Task: estimate the r²SCAN result for Sb1 V2 (001) [I4/mmm, no. 139].
Answer: adsorption energy of whole H2O in r2SCAN -0.81 eV